| Formula | Space group | System | Method | Result | experimental value |
|---|---|---|---|---|---|
| TiSi | Cmmm | - | PW91 | mean density of states in a window of roughly ±0.4 eV centred on E_F 0.585 states/eV per atom | - |
| SnSi5N8 | Pm | oxygen replacing nitrogen (O_N) (site 4 of 8), 4.17% O | DFT-r2SCAN | total magnetic moment per cell 1 μ_B; largest single-site spin moment (m_max) 0.258 μ_B | - |
| CoRuSi4 | C2/m | - | MACE-MPA-0 (machine-learned potential) | ΔE_f -0.42 eV per atom | - |
| ReSSe | R3m | - | PBE+D3(BJ) | lattice parameter a 3.128 angstrom; cell length c 18.88 angstrom; volumetric mass density 9.256 g/cm³; mean nearest-neighbour distance 2.435 angstrom; average distance from Re to its 6 nearest neighbors 2.472 angstrom | - |
| ZnPtCa2 | Amm2 | - | PET-OMat-S (machine-learned potential) | lowest zone-center optical phonon frequency (negative if imaginary) 86.57 cm^-1 | - |
| B1 PbS | - | selenium replacing sulfur (Se_S), 1 in 16 | PET-OMAD-S (machine-learned potential) | energy of substitution 0.09 eV | - |
| AlSb(110) | - | 8.8 Å film | HSE06@PBE | calculated E_gap 1.36 eV | bulk AlSb (sphalerite, F-43m): band gap 1.58 eV (300 K, indirect) |
| Sc3AlIn2N6 | C2/m | (100) surface, 14.1 Å film | DFT-PBE | valence band maximum below the vacuum level 3.62 eV | - |